Computed values

Task: estimate the LAK on r2SCAN geometries result for a Zn atom (bonded to 5 O at 1.99 to 2.47 Å) in amorphous In-Ga-Zn oxide (In:Ga:Zn = 2:1:1) (defect-free, quenched sample 6) (remark: such values missed their lab check; a learned potential made the glass).
Answer: ⁶⁷Zn quadrupole coupling C_Q (eQV_zz/h) -7.2 MHz

Task: estimate the PBE0-D3(BJ)//ωB97X-D3(BJ) result for the gas-phase dissociative electron attachment e⁻ + SnCl3(SMe) → SnCl2(SMe) + Cl⁻ (remark: not checked against measurements).
Answer: thermodynamic energy threshold E_thr at 0 K -0.02 eV